Calculated properties

- CaSb2 (calcium diantimonide) (P21/m): r2SCAN meta-GGA volume per atom 29.4 Å³ per atom
- TmMn6GaGe5 (Cm): r2SCAN meta-GGA ρ 7.70 g/cc, energy relative to competing phases 42 meV per atom, N(EF) 0.45 per eV per atom
- CsAgF4 (cesium tetrafluoroargentate(III)) (P-62m): r2SCAN meta-GGA formation energy per atom -1.86 eV/atom
- Ni2TiS3 (P-3m1): r2SCAN+rVV10 (remark: the magnetic order is undecided) maximum magnetic moment on an individual atom 0.26 Bohr magnetons, μ0M 0.00 T, absolute value of the spin polarization at EF 0.0 %, energy of the lowest non-ferromagnetic order relative to the ferromagnetic state -2 meV per magnetic atom
- ScPdZn (Cmcm): r2SCAN meta-GGA volume per atom 17.1 Å³ per atom
- Tl5BiO4 (P1): r2SCAN meta-GGA ρ 8.55 g/cc, energy relative to competing phases 51 meV per atom, E_coh per atom 3.17 eV/atom
- Fe4AlGe3 (R3): r2SCAN meta-GGA ρ 7.55 g/cc, energy relative to competing phases 125 meV per atom, E_coh per atom 4.22 eV/atom, N(EF) 0.42 per eV per atom
- V2Ni3Si (R-3m): r2SCAN meta-GGA ρ 7.24 g/cc, energy relative to competing phases -7 meV per atom, E_coh per atom 5.09 eV/atom, N(EF) 0.85 per eV per atom
- RbPtCrF6 (F-43m): r2SCAN+U formation energy per atom -2.33 eV/atom
- Y2BrCl2 (C2/m): HSEsol total magnetic moment per atom 0.00 μB/atom
- KMgCr2F9 (P3m1): r2SCAN+U energy relative to competing phases 17 meV per atom
- Cs2CdI2Cl2 (I4/mmm): r2SCAN meta-GGA volume per atom 39.5 Å³ per atom
- SrZn2OS2 (Imm2): HSE06 hybrid DFT formation energy per atom -1.62 eV/atom
- UPt2Al2 (Cmme): r2SCAN meta-GGA theoretical band gap Eg 0.00 eV
- TlInSnS4 (P2/m): r2SCAN+rVV10 volume per atom 26.5 Å³ per atom
- SmPd6In (Fm-3m): r2SCAN meta-GGA (remark: 4f levels left out) theoretical band gap Eg 0.00 eV
- K2ScIO6 (Fm-3m): DFT (PBE) volume per atom 13.2 Å³ per atom
- ZrBi (Cmcm): DFT (PBE) theoretical band gap Eg 0.00 eV
- Ni2HfSb (P63/mmc): r2SCAN meta-GGA formation energy per atom -0.54 eV/atom
- LiNbCl6 (lithium hexachloroniobate) (R-3): r2SCAN+rVV10 volume per atom 22.9 Å³ per atom
- bytízite (Cu3SbSe3): r2SCAN+rVV10 total magnetic moment per atom 0.00 μB/atom
- NaCuZnS2 (P3m1): r2SCAN meta-GGA formation energy per atom -0.86 eV/atom
- Cs2Se2 (Immm): r2SCAN+rVV10 total magnetic moment per atom 0.00 μB/atom
- Na2Sn2Sb (P-1): r2SCAN meta-GGA formation energy per atom -0.15 eV/atom
- LiMg2Ga (Fm-3m): DFT (PBE) ρ 2.79 g/cc, E_coh per atom 1.99 eV/atom, N(EF) 0.28 per eV per atom
- BaY2Se4 (Cm): HSEsol total magnetic moment per atom 0.00 μB/atom
- AgBi3Te3S2 (C2/m): DFT (PBE) total magnetic moment per atom 0.00 μB/atom
- AlF3 (aluminum fluoride) (I-42d): r2SCAN meta-GGA formation energy per atom -3.79 eV/atom; vs expt.: AlF3 (R-3c): formation enthalpy = -1510 kJ/mol (298 K)
- monoclinic rubidium tantalate: DFT (PBE) total magnetic moment per atom 0.00 μB/atom
- KTl3F6 (R3): HSE06 hybrid DFT formation energy per atom -2.07 eV/atom
- NbSCl (R3m): r2SCAN+rVV10 formation energy per atom -1.46 eV/atom
- AcCoO3 (Imma): HSE06 hybrid DFT formation energy per atom -2.44 eV/atom